Calculated properties

formula	space group	system	method	result
Zr4CuSe4S4	F-43m	(001) surface, 5.2 Å film	HSEsol	density of states within about 0.2 eV of the Fermi level 0.320 states/eV per atom
3R-cuprous aluminate	-	substitutional Pd impurity at the Cu site (Pd_Cu), site fraction 1/16	PBEsol	net spin moment of the cell 1 μB; largest spin moment on one atom 0.264 μB
(001) Lu2O5Ti surface	No. 63	thickness t = 10.3 Å	PBEsol	calculated smallest direct gap 3.169 eV
Ca2IrLa2	No. 10	substitutional Rh impurity at the Ir site (Rh_Ir), site fraction 1/6	optB88-vdW	density of states within about 0.4 eV of the Fermi level 0.929 states/eV per atom